Computed values

crystal & case & method & Wiberg bond order of the In–O bond to the ligand & In–hydroxido Wiberg BO & minimum indium–water Wiberg bond index & greatest In–O$_w$ Wiberg index among the water ligands \\
\hline
[In(NO$_3$)(OH)(H$_2$O)$_4$]⁺(aq) & octahedral, singlet, ligand bound by 1 O; ligand, in any protonation state: nitrate & ωB97M-V/SMD//B3LYP-D4 with no outer waters & 0.33 & 0.61 & 0.28 & 0.30 \\